Computed values

compound & functional & remark & reaction energy for separately adsorbed reactants and products [eV] \\
\hline
the reaction cyclo[CCHCH(O)CHCH]* → CHCCHCHCHO* on Pt(111) & r2SCAN+rVV10//rev-vdW-DF2 & not checked against measurements & -0.57 \\